First-principles data

Formula; Symmetry; System; Method; Remark; Lowest optical phonon frequency at Γ (imaginary shown as negative) [cm⁻¹]
Pb3MgSe2Te2; Cmmm, no. 65; -; MACE-MPA-0 (machine-learned potential); -; -114.2
TiRhPtCu; Pmmm; -; HISS; -; 141.8
La2MgPbO5; Immm, no. 71; -; DFT (PBEsol); -; -110.6
Cu3HgPd; C2/c, no. 15; -; DFT (PBEsol); -; 37.89
Hf2ZrVN4; Pmmm; -; HSE06 hybrid DFT; -; 112.2
Ti2SiN; R-3m, no. 166; -; PET-MAD-S 1.6 (machine-learned potential); -; 216.5
Sn2VO6; P42/mnm, no. 136; -; PET-OMat-S (machine-learned potential); not the ground state; 101.8
Ga2Cu4N; I41/amd, no. 141; -; PET-MAD-S 1.6 (machine-learned potential); doubtful: it relaxed to a cell whose proportions differ from the given one's by over 8%; 42.96
GaCr2N; R3m, no. 160; -; MACE-MPA-0 (machine-learned potential); -; 97.85
indium suboxide; -; 2D form; CHGNet 0.3.0+D3(BJ) (machine-learned potential); -; -222.9
BiTl2FeO6; R3; -; DFT (PBEsol); not the ground state; 72.18
IrZrSr2O6; C2/m, no. 12; -; MACE-MPA-0 (machine-learned potential); -; 58.30
InAu2Gd2; P4/mbm, no. 127; -; r2SCAN meta-GGA; -; 49.71
Mo2Al3Nb4; P-3m1, no. 164; -; DFT (PBEsol); -; 91.89
CuCo2Si2; R3m, no. 160; -; PET-OMat-S (machine-learned potential); -; 170.4
AgY3O; P4/mbm, no. 127; -; PET-OMat-S (machine-learned potential); -; 47.11